{"compound": "Sr3Ag2", "space_group": "R-3", "method": "r²SCAN", "ΔEf [eV/atom]": -0.24}
{"compound": "Sc6AsSe5", "space_group": "C2/m", "method": "r²SCAN", "ΔEf [eV/atom]": -1.80}
{"compound": "Ga6Fe6Ce", "space_group": "Immm", "method": "r²SCAN", "ΔEf [eV/atom]": -0.24}
{"compound": "clinopyroxene MgGeO3", "expt.": "MgGeO3 (phase not stated): formation enthalpy -1208.3 kJ/mol (298 K)", "method": "r2SCAN+rVV10", "ΔEf [eV/atom]": -2.41}
{"compound": "Rh6Ni5", "space_group": "P-1", "method": "r²SCAN", "ΔEf [eV/atom]": 0.03}
{"compound": "AlV2Se", "space_group": "P63/mmc", "system": "NSP calculation", "method": "r²SCAN", "ΔEf [eV/atom]": -0.13}
{"compound": "inverse Heusler GaCoFe2", "method": "r²SCAN", "ΔEf [eV/atom]": -0.12}
{"compound": "Zn15Ag2K2", "space_group": "R-3m", "method": "r²SCAN", "ΔEf [eV/atom]": -0.01}
{"compound": "Zr3AuN", "space_group": "Cmcm", "method": "r²SCAN", "ΔEf [eV/atom]": -1.15}
{"compound": "In2GeTe", "space_group": "I-42d", "method": "r2SCAN+rVV10", "ΔEf [eV/atom]": -0.21}
{"compound": "MoYN2", "space_group": "Pnma", "method": "r²SCAN", "ΔEf [eV/atom]": -1.31}
{"compound": "SnRu2", "space_group": "Pnma", "method": "r2SCANh", "ΔEf [eV/atom]": 0.11}
{"compound": "SrLa2Co3O9", "space_group": "P-1", "method": "r²SCAN", "ΔEf [eV/atom]": -2.37}
{"compound": "Ti3LiTe6", "space_group": "P-31m", "method": "r2SCAN+rVV10", "ΔEf [eV/atom]": -0.90}
{"compound": "Ga4K2O7", "space_group": "P-31m", "method": "r2SCAN+rVV10", "ΔEf [eV/atom]": -2.12}
{"compound": "Rh2CsAs2", "space_group": "I4/mmm", "method": "r²SCAN", "ΔEf [eV/atom]": -0.73}